Simulation summary

Task: estimate the HSE06 on r²SCAN geometries result for nitrogen on the sulfur sublattice at the S-core 30° Shockley partial dislocation in zinc monosulfide (space group F-43m) (Burgers vector 1/6⟨112⟩, line along ⟨110⟩, glide plane (111), core structure: glide set, unreconstructed, one defect per 15.2 Å of line) (remark: the same calculation in r2SCAN missed its lab check in Si; includes the potential of a charged line, which depends on the cell).
Answer: binding energy to the dislocation (positive if they attract, charge -1) -0.44 eV

Task: estimate the dielectric-dependent r²SCAN hybrid on r²SCAN geometries result for Ga-site Cr at the Ga core of the 90° Lomer dislocation in gallium monoarsenide (space group F-43m) (Burgers vector 1/2⟨110⟩, line along ⟨110⟩, glide plane (001), core structure: 5/7 ring, one defect per 16.0 Å of line) (remark: the same calculation in r2SCAN missed its lab check in Si; may be much too strong, as the cell's other dislocations add to the shear; the crystal between the cell's cores is strongly sheared).
Answer: binding energy to the dislocation (positive if they attract, Fermi level 47% of the way up the gap, charge 0 at the core and -1 in the bulk) 0.78 eV